Calculated properties

Crystal & Space group & Case & Theory & Remark & Highest phonon wavenumber at q = 0 (without LO–TO splitting) [cm⁻¹] \\
\hline
AlBN2 & Pmn21 & at 16 GPa & PBEsol & without LO-TO splitting & 1049 \\
Rb$_2$MgCdAs$_2$ & P$\bar{4}$m2 & - & LDA & without LO-TO splitting & 268 \\